{"formula": "calcium orthostannate (100)", "sg": "Pbam", "case": "8.6 Å slab", "xc": "HSE12s", "ionisation energy [eV]": 6.8}
{"formula": "CeGaO3", "sg": "Pnma", "xc": "PBEsol+SOC", "electronic density of states near the Fermi level (within about 0.4 eV) [states/eV per atom]": 1.285, "maximum atom-resolved spin moment [Bohr magnetons]": 0.916, "magnitude of the largest atomic orbital magnetic moment [Bohr magnetons]": 0.921}
{"formula": "ZrNbNO3", "sg": "P21", "xc": "HISS", "calculated E_gap [eV]": 4.4}
{"formula": "kagome-staircase nickel orthovanadate", "case": "Pd_Ni defect (site 1 of 2), 1 in every 6 substituted", "xc": "PBEsol", "total magnetic moment per cell [Bohr magnetons]": 10, "maximum atom-resolved spin moment [Bohr magnetons]": 1.489}
{"formula": "ordered InP₀.₂₅Sb₀.₇₅", "sg": "R3m", "xc": "PET-OMAD-S (machine-learned potential)", "C44 [GPa]": 18.62, "ν (Hill average)": 0.302, "empirically predicted hardness HV [GPa]": 3.111, "longitudinal wave speed cL in a polycrystal [km/s]": 3.628, "polycrystalline transverse sound velocity [km/s]": 1.931, "θD from elastic constants [K]": 202.0}
{"formula": "TaSn₄S₆Se₄", "sg": "P3m1", "xc": "rev-vdW-DF2", "electronic density of states near the Fermi level (within about 0.4 eV) [states/eV per atom]": 0.187}
{"formula": "W₂Mo₃S₆Se₄", "sg": "Cm", "case": "free-standing 2D crystal, 2-layer-thick film", "xc": "rVV10", "ionisation energy [eV]": 5.3}
{"formula": "K2CdGeSe4", "sg": "I-42m", "case": "(001) surface, 6.8 Å film", "xc": "PBEsol", "E_surf [J/m2]": 0.7}
{"formula": "SrPd₂In", "sg": "P6₃/mmc", "xc": "PET-OMat-S (machine-learned potential)", "softest optical mode frequency at q = 0 (negative if unstable) [cm-1]": 37.92}
{"formula": "VRh₂Ga", "sg": "P4/mmm", "case": "Cu_Rh defect, 1 in every 16 substituted", "xc": "HSE06", "remark": "doubtful: the cells may differ in a second way, such as a distortion that only some of them made, so their differences needn't come from the stated change", "electronic density of states near the Fermi level (within about 0.4 eV) [states/eV per atom]": 0.374}
{"formula": "LaZrNi₈B₂", "sg": "P6/mmm", "case": "V_B⁰ defect, 36 atoms per supercell, pure elements as reference", "xc": "PBEsol", "formation energy [eV]": 1.2}
{"formula": "NiVO₄", "sg": "Imma", "case": "Mo_V defect, 1 in every 6 substituted", "xc": "HISS", "calculated largest Eg near the Fermi energy [eV]": 1.129, "calculated E_LUMO − E_HOMO [eV]": 0.019, "total magnetic moment per cell [Bohr magnetons]": 7, "maximum atom-resolved spin moment [Bohr magnetons]": 1.454}
{"formula": "MgScCrS₄", "sg": "Imma", "case": "Zr_Sc defect, 1 in every 4 substituted", "xc": "r2SCAN+rVV10", "substitutional energy [eV]": 1.2}
{"formula": "ZrTaC₂", "sg": "P4/nmm", "xc": "vdW-DF-cx", "remark": "doubtful: it includes the strain energy of another functional's geometry", "E_f [eV per atom]": -0.9}
{"formula": "α-triniobium octabromide", "xc": "HSE06+D3(BJ)", "remark": "doubtful: it includes the strain energy of another functional's geometry", "E_f [eV per atom]": -1.2}
{"formula": "niobium (001)", "sg": "Cccm", "case": "21.6 Å slab", "xc": "GAM", "remark": "doubtful: it includes the strain energy of another functional's geometry", "E_surf [J/m2]": 2.5, "lab value": "Nb (Im-3m): mean surface energy = 2.1 J/m² (high temperature, printed temperature unit doubtful)"}
{"formula": "Ca2Mg3Zn", "sg": "P63/mmc", "case": "(10-10) surface, 15.9 Å film", "xc": "HSE06", "remark": "doubtful: it includes the strain energy of another functional's geometry", "E_surf [J/m2]": 0.7}
{"formula": "Ga₂NAs", "sg": "Pmc2₁", "case": "V_Ga⁰ defect (site 1 of 2), supercell size: 32 atoms", "xc": "HSE06", "electronic density of states near the Fermi level (within about 0.4 eV) [states/eV per atom]": 0.092}
{"formula": "Zr₃Sn (001)", "sg": "Cmcm", "case": "5.1 Å slab", "xc": "PBEsol", "work function [eV]": 4.1}
{"formula": "Sc₈RuPtPd₄Zn₂", "sg": "C2/m", "xc": "PBEsol", "electronic density of states near the Fermi level (within about 0.4 eV) [states/eV per atom]": 0.655, "Voigt–Reuss–Hill shear modulus [GPa]": 45.00, "isotropic Young's modulus in the Voigt–Reuss–Hill (VRH) scheme [GPa]": 119.8, "highest Gamma-point phonon wavenumber of the calculated cell [cm-1]": 271.9, "E_mix (ref. Sc₄RuPd₂Zn and Sc₄PtPd₂Zn, both R-3m) [meV/atom]": -3.567, "ν (Hill average)": 0.331}
{"formula": "Hf₃CuC (110)", "sg": "Cmcm", "case": "9.5 Å slab", "xc": "PBEsol", "work function [eV]": 3.2}
{"formula": "Pd₂B (010)", "sg": "Pnnm", "case": "12.7 Å slab", "xc": "r2SCAN+SOC", "electronic density of states near the Fermi level (within about 0.2 eV) [states/eV per atom]": 0.295}
{"formula": "BaPdIn (001)", "sg": "C2/m", "case": "17.1 Å slab", "xc": "PBEsol", "E_surf [J/m2]": 0.5}
{"formula": "Ba3La4O9", "sg": "R3", "xc": "SevenNet-l3i5 (machine-learned potential)", "bulk modulus B0 [GPa]": 85}
{"formula": "HfTiO", "sg": "P2/m", "xc": "PBEsol", "electronic density of states near the Fermi level (within about 0.4 eV) [states/eV per atom]": 0.391}
{"formula": "Co₂MoSi₃", "sg": "R3m", "case": "Al_Si defect (site 1 of 3), 1 in every 12 substituted", "xc": "LDA", "remark": "doubtful: it includes the strain energy of another functional's geometry", "substitutional energy [eV]": 0.5}
{"formula": "Hf2PbC", "sg": "P63/mmc", "case": "(11-20) surface, 5.0 Å film", "xc": "MACE-MPA-0 (machine-learned potential)", "E_surf [J/m2]": 1.8}
{"formula": "YPtAs", "sg": "P63/mmc", "xc": "r2SCAN", "unit-cell edge length a [Å]": 4.267, "cell parameter along the c axis [Å]": 15.37, "lab value": "a = 4.25, c = 15.165 Å (AlB2-derivative)"}
{"formula": "PtNi₃", "sg": "C2/m", "xc": "PBEsol", "net magnetic moment μ [Bohr magnetons per atom]": 0.6, "lab value": "Ni0.75Pt0.25 (alloy): saturation moment per atom = 0.44 μB"}
{"formula": "hexagonal nickel nitride", "case": "Mg_Ni defect, 1 in every 18 substituted", "xc": "BEEF-vdW", "electronic density of states near the Fermi level (within about 0.4 eV) [states/eV per atom]": 0.599}
{"formula": "Fe7Co", "sg": "Pmmm", "case": "Au substituting for Co, 1 in 4", "xc": "PBEsol", "electronic density of states near the Fermi level (within about 0.4 eV) [states/eV per atom]": 0.904, "spin polarization near EF [%]": 13.86, "total magnetic moment per cell [Bohr magnetons]": 69.9, "maximum atom-resolved spin moment [Bohr magnetons]": 2.564}
{"formula": "Cs2NaAsBr6", "sg": "Fm-3m", "case": "neutral Na interstitial, 30-atom cell, from the pure elements", "xc": "PBEsol+D3(BJ)", "remark": "doubtful: it includes the strain energy of another functional's geometry", "formation energy [eV]": -0.7}